{"formula": "m-hafnium oxide", "case": "Mg_{Hf}–S_{O} pair, charge +4, at a 3-fold site of O, C1 symmetry, local vibrational mode: the 2nd highest of 2", "xc": "RPBE at r2SCAN's lattice", "remark": "its lab check passed, but had no case like this", "harm. freq. [cm-1]": 955}
{"formula": "clean Mo(110) surface", "case": "band of the in-plane vibration of H bonded to three Mo (the higher in wavenumber of 2 such; one mode per cell) at the reacting site before the step NMe2* + H* → HNMe2 (earlier: HNMe2 dissociates at a bond to H), 1.1 nm² cell", "xc": "rev-vdW-DF2", "remark": "such values missed their lab check in r2SCAN+rVV10", "harm. freq. [cm-1]": 805}
{"formula": "α-cristobalite SiO2(101) with 4.9 single silanols per nm²", "case": "band of the rock of CH3 bonded to two Al (the lower in wavenumber of 2 such; one mode per cell) at the reacting site after the step O-SiMe3* + Al2Me6 → O-Al2Me5* + SiMe4 (earlier: SiMe3(NMe2) binds at O-H and loses NMe2 as HNMe2), 1.6 nm² cell", "xc": "rev-vdW-DF2", "remark": "such values missed their lab check in r2SCAN+rVV10; the product may have lower forms", "harm. freq. [cm-1]": 795}
{"formula": "bare GaN(10-10)", "case": "band of the Ga-Cl stretch of Cl bonded to Ga (one mode per cell) at the reacting site after the step MoO2Cl2 → MoO2Cl* + Cl*, 1.0 nm² cell", "xc": "r2SCAN+rVV10", "remark": "the product may have lower forms", "harm. freq. [cm-1]": 401}
{"formula": "β-Si3N4(0001) with 6.0 NH2 and 6.0 NH per nm²", "case": "gain peak (mostly the antisymmetric C-H stretch of CH2 bonded to C and Si) in the infrared difference spectrum (after less before, reacting groups only, field normal to the surface, 20 cm-1 line width) of the step N-H* + Si(nPr)(OMe)3 → N-Si(nPr)(OMe)2* + MeOH, 1.5 nm² cell", "xc": "r2SCAN+rVV10", "remark": "such values missed their lab check in r2SCAN+rVV10; the product may have lower forms", "harm. freq. [cm-1]": 3013}
{"formula": "silicon", "case": "B_{Si}–Cr_{i} pair, charge +1, Cs but nearly C3v symmetry, local vibrational mode: the highest of 2", "xc": "r2SCAN", "remark": "a nearby empty level may soften the modes too much", "harm. freq. [cm-1]": 652, "vibrational wavenumber in the harmonic approximation using a cell with 64 sites and a single k point [cm-1]": 648, "harmonic vibrational frequency with the defect's ¹¹B replaced by ¹⁰B [cm-1]": 680, "harmonic frequency with one ²⁸Si atom 2.08 Å from the defect's B replaced by ³⁰Si [cm-1]": 650}
{"formula": "amorphous InGaZnO4 surface model (OH coverage = 6.9 nm⁻²)", "case": "band of the Zn-O stretch of O bonded to Ga and Zn (mixed with the Ga-O stretch of O bonded to Ga and Zn; one mode per cell) at the reacting site after the step O-H* + O-ZnEt* → (O)2Zn* + C2H6 (earlier: ZnEt2 binds at O-H and loses Et as C2H6), 1.2 nm² cell", "xc": "r2SCAN+rVV10", "remark": "such values missed their lab check in r2SCAN+rVV10; one small patch, and a learned potential made the glass; the product may have lower forms", "harm. freq. [cm-1]": 654, "harmonic frequency of the deuterated isotopologue (D replacing H) [cm-1]": 654}
{"formula": "amorphous Al2O3 surface model (OH coverage = 7.2 nm⁻²)", "case": "band of the Al-O stretch of OH bonded to Al (mixed with the motion of the slab's own bonds; the higher in wavenumber of 2 such; one mode per cell) at the reacting site before the step O-H* + HfCl4 → O-HfCl3* + HCl, 1.1 nm² cell", "xc": "PBEsol", "remark": "such values missed their lab check in r2SCAN+rVV10; one small patch, and a learned potential made the glass; other bonds also changed, which the equation doesn't show", "harm. freq. [cm-1]": 808}
{"formula": "gallium arsenide", "case": "Va_{Ga}–H_{i} pair, charge -2, C3v symmetry, local vibrational mode: the 2nd highest of 2, a bend or wag of H across its bond to As, 2-fold degenerate", "xc": "RPBE at r2SCAN's lattice", "vibrational wavenumber in the harmonic approximation using a cell with 64 sites and a single k point [cm-1]": 514}
{"formula": "otherwise hydrogen-terminated Ge(110) surface", "case": "band of the wag of BH2 bonded to two Ge (one mode per cell) at the reacting site after the step B2H6(g) → BH3* + BH3(g) (at two bonded surface atoms (bare Ge and bare Ge)), 1.4 nm² cell", "xc": "r2SCAN+rVV10", "remark": "the product may have lower forms", "harm. freq. [cm-1]": 705, "harmonic frequency of the deuterated isotopologue (D replacing H) [cm-1]": 528}